Calculated properties

- interstitial O near the interface of amorphous Al2O3 on amorphous InGa3Zn2O8, 2.9 Å into the amorphous Al2O3 from interface 2, bonded to 4 Al at charge +2, bonded to 3 Al at charge -2: HISS (remark: one site in one model; a metastable level in HSE06; the same calculation in HSE06 missed its lab check) Fermi level above the amorphous InGa$_3$Zn$_2$O$_8$ VBM at which charge states 0 and -1 have equal formation energy 2.73 eV, Fermi level above the amorphous InGa$_3$Zn$_2$O$_8$ VBM at which charge states -1 and -2 have equal formation energy 2.28 eV